With r2SCAN meta-GGA, we obtain for BaCu₃Zn₉ (C2/m) a closest Cu–Cu contact distance of 2.46 angstrom, a Cu–Zn nearest-neighbor distance of 2.46 angstrom, a closest Zn–Zn contact distance of 2.58 angstrom and a Ba–Zn nearest-neighbor distance of 3.26 angstrom. With r2SCAN meta-GGA, we obtain for TlCoVS₃ (P2₁/m) a Co–S nearest-neighbor distance of 2.19 angstrom, a V–S nearest-neighbor distance of 2.38 angstrom and a Tl–S nearest-neighbor distance of 2.99 angstrom. With r2SCAN meta-GGA, we obtain for HgCrNpO₆ (C2/c) a Cr–O nearest-neighbor distance of 1.84 angstrom, a Np–O nearest-neighbor distance of 1.98 angstrom and a Hg–O nearest-neighbor distance of 2.07 angstrom. With r2SCAN meta-GGA, we obtain for Co₃Al₃Si (R3̄m) a Co–Al nearest-neighbor distance of 2.40 angstrom and a Co–Si nearest-neighbor distance of 2.40 angstrom. Calculations on LiTlSnF₄ (P2₁/m) with r2SCAN meta-GGA yield a Li–F nearest-neighbor distance of 1.81 angstrom, a Sn–F nearest-neighbor distance of 2.06 angstrom and a Tl–F nearest-neighbor distance of 2.74 angstrom. With r2SCAN+U, we obtain for Np2PuO6 (Immm) a Pu–O nearest-neighbor distance of 2.34 angstrom and a Np–O nearest-neighbor distance of 2.35 angstrom. With r2SCAN meta-GGA, we obtain for La4Ni2Cu5 (P2/m) a closest Ni–Ni contact distance of 2.37 angstrom, a closest Cu–Cu contact distance of 2.38 angstrom, a Ni–Cu nearest-neighbor distance of 2.42 angstrom, a La–Ni nearest-neighbor distance of 2.93 angstrom and a La–Cu nearest-neighbor distance of 2.98 angstrom. With r2SCAN meta-GGA, we obtain for SrBiCuS₃ (Cmcm) a Cu–S nearest-neighbor distance of 2.36 angstrom, a Bi–S nearest-neighbor distance of 2.80 angstrom and a Sr–S nearest-neighbor distance of 3.01 angstrom. Calculations on MnIn₂Ti₂S₆ (C2/m) with r2SCAN meta-GGA yield a Ti–S nearest-neighbor distance of 2.45 angstrom, a Mn–S nearest-neighbor distance of 2.52 angstrom and an In–S nearest-neighbor distance of 2.99 angstrom. With r2SCAN meta-GGA, we obtain for ThIn (Pbcm) a closest In–In contact distance of 3.06 angstrom, a Th–In nearest-neighbor distance of 3.17 angstrom and a closest Th–Th contact distance of 3.26 angstrom. With r2SCAN+U, we obtain for K₂Pu₃O₈(TeO₃)₂ (P1̄) a Pu–O nearest-neighbor distance of 1.77 angstrom, a Te–O nearest-neighbor distance of 1.86 angstrom and a K–O nearest-neighbor distance of 2.75 angstrom. Calculations on RbAgPdF5 (Imma) with r2SCAN meta-GGA yield a Pd–F nearest-neighbor distance of 1.95 angstrom, an Ag–F nearest-neighbor distance of 2.12 angstrom and a Rb–F nearest-neighbor distance of 2.90 angstrom. Calculations on RbH₂PO₄·H₂O (P2₁/c) with r2SCAN meta-GGA yield a H–O nearest-neighbor distance of 0.97 angstrom, a P–O nearest-neighbor distance of 1.50 angstrom and a Rb–O nearest-neighbor distance of 2.87 angstrom. Calculations on Ta₂W₃Mo₂ (C2/m) with r2SCAN meta-GGA yield a W–Mo nearest-neighbor distance of 2.74 angstrom and a Ta–W nearest-neighbor distance of 2.76 angstrom. Calculations on UO₂ (Fm3̄m) with r2SCAN+U yield a U–O nearest-neighbor distance of 2.38 angstrom. Calculations on SrPd₃Au₉ (C2/m) with r2SCAN meta-GGA yield a Pd–Au nearest-neighbor distance of 2.70 angstrom, a closest Au–Au contact distance of 2.72 angstrom and a Sr–Au nearest-neighbor distance of 3.20 angstrom. Calculations on LaFe2C2 (I4/mmm) with r2SCAN meta-GGA yield a Fe–C nearest-neighbor distance of 1.93 angstrom and a La–C nearest-neighbor distance of 2.98 angstrom. Calculations on Y₆Se₅S (C2/m) with r2SCAN meta-GGA yield an Y–S nearest-neighbor distance of 2.66 angstrom and an Y–Se nearest-neighbor distance of 2.87 angstrom. Calculations on Cs₂RbCdH₅ (I4/mcm) with r2SCAN meta-GGA yield a Cd–H nearest-neighbor distance of 1.83 angstrom, a Cs–H nearest-neighbor distance of 3.04 angstrom and a Rb–H nearest-neighbor distance of 3.14 angstrom. Calculations on CoPd12Cu6 (R-3) with r2SCAN meta-GGA yield a Pd–Cu nearest-neighbor distance of 2.65 angstrom, a closest Pd–Pd contact distance of 2.66 angstrom and a Co–Pd nearest-neighbor distance of 2.71 angstrom. Calculations on LiNdGe (P6̄2m) with r2SCAN meta-GGA yield a Li–Ge nearest-neighbor distance of 2.76 angstrom and a Nd–Ge nearest-neighbor distance of 3.06 angstrom. Calculations on V₄AuSiC₂ (P6̄m2) with r2SCAN meta-GGA yield a V–C nearest-neighbor distance of 1.99 angstrom, a V–Si nearest-neighbor distance of 2.55 angstrom and a V–Au nearest-neighbor distance of 2.81 angstrom. Calculations on Be₄B₆O₁₂Se (I4̄3m) with r2SCAN meta-GGA yield a B–O nearest-neighbor distance of 1.47 angstrom, a Be–O nearest-neighbor distance of 1.64 angstrom and a Be–Se nearest-neighbor distance of 2.26 angstrom. Calculations on Sc₄PtGaO (Cmcm) with r2SCAN meta-GGA yield a Sc–O nearest-neighbor distance of 2.14 angstrom, a Sc–Pt nearest-neighbor distance of 2.57 angstrom and a Sc–Ga nearest-neighbor distance of 2.72 angstrom. With r2SCAN meta-GGA, we obtain for Na₂CeAu₂Se₄ (C2/m) an Au–Se nearest-neighbor distance of 2.53 angstrom, a Ce–Se nearest-neighbor distance of 2.90 angstrom and a Na–Au nearest-neighbor distance of 3.05 angstrom. With r2SCAN meta-GGA, we obtain for Ce₂PH₂Cl (P3̄m1) a Ce–H nearest-neighbor distance of 2.34 angstrom, a Ce–P nearest-neighbor distance of 2.94 angstrom and a H–Cl nearest-neighbor distance of 2.99 angstrom. With r2SCAN+rVV10, we obtain for Sr3CaY3Te8 (R-3m) an Y–Te nearest-neighbor distance of 3.08 angstrom, a Ca–Te nearest-neighbor distance of 3.18 angstrom and a Sr–Te nearest-neighbor distance of 3.27 angstrom. Calculations on TlAg₂HgF₈ (F222) with r2SCAN meta-GGA yield an Ag–F nearest-neighbor distance of 2.14 angstrom, a Tl–F nearest-neighbor distance of 2.21 angstrom and a Hg–F nearest-neighbor distance of 2.25 angstrom. Calculations on Ag₃Mg₂SnS₆ (C2/m) with r2SCAN meta-GGA yield a Sn–S nearest-neighbor distance of 2.56 angstrom, an Ag–S nearest-neighbor distance of 2.57 angstrom and a Mg–S nearest-neighbor distance of 2.59 angstrom. Calculations on HfZrAuC (R3m) with r2SCAN meta-GGA yield a Hf–C nearest-neighbor distance of 2.25 angstrom, a Zr–C nearest-neighbor distance of 2.33 angstrom and a Hf–Au nearest-neighbor distance of 2.94 angstrom. Calculations on Cu₈Ge (I4/mmm) with r2SCAN meta-GGA yield a closest Cu–Cu contact distance of 2.51 angstrom and a Cu–Ge nearest-neighbor distance of 2.55 angstrom. With r2SCAN meta-GGA, we obtain for Sc₁₂Ni₆Si (Im3̄) a closest Ni–Ni contact distance of 2.37 angstrom, a Sc–Ni nearest-neighbor distance of 2.43 angstrom and a Sc–Si nearest-neighbor distance of 3.13 angstrom.